tetragonal ScNbMoGa (No. 99) was studied in HSE06, where its bulk modulus B equals 133 GPa.
Within SevenNet-l3i5+D3(BJ) (machine-learned potential), rhombohedral YGaCO (No. 166) is found to have a bulk modulus B of 149 GPa.